Simulation summary

- SnAu(100) surface [Pnma, #62], 17.3 Å film: HSE06 work function 4.29 eV
- IrLaGe₂(001) surface [Cmcm, #63], 8.7 Å film: GAM work function 3.78 eV
- PdGeBi(100) surface [C2/m, #12], 8.8 Å film: HSE06 work function 4.32 eV
- Ti₆CN₂O₃(100) surface [C2/m, #12], 12.8 Å film: HSE06 work function 2.02 eV
- SnIn₂Au₄Sb(100) surface [I4/mmm, #139], 5.6 Å film: HSE06 (remark: doubtful) work function 4.40 eV
- Au₂Sb(0001) surface [P6₃/mmc, #194], 4.3 Å film: rVV10 work function 4.92 eV
- Zr2Sn, (100) film, about 8 Å thick: HSE06 work function 3.80 eV
- RhIrLaAs₂(100) surface [P4/nmm, #129], 6.5 Å film: GGA-PBEsol work function 4.00 eV
- Al₅RhRu₄(101) surface [P4/m, #83], 10.8 Å film: r²SCAN work function 4.28 eV
- PdAgF4 [C2/m], (100) surface, 7.1 Å film: SOGGA (remark: doubtful) work function 6.43 eV
- MoAl [Fd-3m], (110) surface, 8.7 Å film: HSE06 work function 4.72 eV
- RuIrPd [P3m1], (11-20) surface, 6.8 Å film: GGA-PBEsol work function 4.75 eV